crystal; symmetry; method; E_f [eV atom⁻¹]; experiment
TlAsTe2; P2/c; r²SCAN; -0.13; -
LiTa3Au2H4; P4/mmm; r²SCAN; -0.14; -
SrCaAu2Bi; Amm2; r²SCAN; -0.86; -
KGeBr3 (potassium germanium tribromide); Cc; r2SCAN+rVV10; -1.15; -
ScOCl (scandium oxide chloride); P4/nmm; r²SCAN; -3.19; ScOCl (Pmmn): formation enthalpy -957.3 kJ/mol (298 K)
Sr2Cd2I; P6_3/mmc; r2SCAN+rVV10; -0.80; -
Hg(IO3)2; P21/c; r2SCAN+D4; -0.36; -
Ba3TaCuAs4; Pmc2_1; HSE; -0.98; -
defect chalcopyrite cadmium aluminum sulfide; -; r²SCAN; -1.17; -
ZrV2O7 (zirconium pyrovanadate); P2_1/c; r²SCAN; -2.89; -
K3Zn2F7; I4/mmm; r²SCAN; -2.86; -
Ca2SiSe4; Pnma; r2SCAN+rVV10; -1.54; -